Computed values

formula, space group, case, theory, remark, result
Ni₂Si, No. 62, "free-standing (001) slab, 1.75 nm thick,, 30 atomic layers thick, Ni surface and Si subsurface layers on each side, 0.64 Å apart before relaxation", DFT (r2SCAN), -, relaxed interlayer spacing (layers 1 and 2 from the top) 0.449 Å; relaxed interlayer spacing (layers 2 and 3 from the top) 0.417 Å; relaxed interlayer spacing (layers 3 and 4 from the top) 0.785 Å
WSi2, I4/mmm, "free-standing 1.14 nm thick (110) film, 5 atomic layers, with 5.6 Cl atoms/nm² adsorbed in an ordered layer on the top face", DFT (r2SCAN), -, relaxed interlayer spacing (layers 1 and 2 from the top) 2.252 Å; relaxed interlayer spacing (layers 2 and 3 from the top) 2.281 Å; relaxed interlayer spacing (layers 3 and 4 from the top) 2.273 Å
Al₃Ru₂, No. 139, "free-standing (110) slab, 0.44 nm thick,, 2-atomic-layer-thick film", DFT (r2SCAN), "magnetic here, unlike the bulk, perhaps spuriously", relaxed interlayer spacing (layers 1 and 2 from the top) 2.148 Å